First-principles data

Q: What does HSE06 give for the Mg(B) defect in cubic boron nitride (charge +1, spin 1, about C3v symmetry, nucleus: B with 4 N at 1.55 to 1.57 Å, 2.76 Å from the atom with the most spin, mean of 6 alike) (remark: probably depends on the cell's size)?
A: The boron-11 quadrupole coupling constant (QCC) is -0.12 MHz, the net spin within the atom's Voronoi cell is -0.003 electrons, the PAW-sphere s spin population of the atom is -0.001 electrons and the p-orbital spin population in the atom's PAW sphere is -0.002 electrons.